r2SCAN gives Na2S2O7 in P-1 an εs of 5.8.
r2SCAN and r2SCAN+rVV10 gives Sr2CaSnSe4 in P2/m an εs of 22.5.
r2SCAN and r2SCAN+rVV10 predicts that WO(SO4)2 in P21/c has an εs of 5.0.
r2SCAN predicts that Sr2P6O17 in P21 has an εs of 6.3.
r2SCAN+U and HSE06 predicts that elpasolite Rb2NaCrF6 has an εs of 5.6.
r2SCAN and HSE06 gives CaRuO4 in Pbcn an εs of 30.9.
r2SCAN gives AgBi(CO3)2 in C2/c an εs of 16.4.
r2SCAN and HSE06 gives SrCuMgF6 in P-31c an εs of 6.3.